First-principles data

- ReAgF₆ (#148): r2SCAN meta-GGA a-axis lattice constant 5.259 angstrom, lattice parameter c 15.14 angstrom
- MoAs₂ (#36), neutral vacancy on the arsenic sublattice (5-fold site), supercell of 36 atoms, under arsenic-rich conditions: r2SCAN meta-GGA energy of formation 2.97 eV
- MgSc2N (P63/mmc): DFT (PBEsol) (remark: without LO-TO splitting) highest-frequency Γ mode without LO–TO splitting 483 cm^-1
- TaRh2Ni (I4/mmm), (100) surface, 3.9 Å film: mBEEF vacuum work function 4.62 eV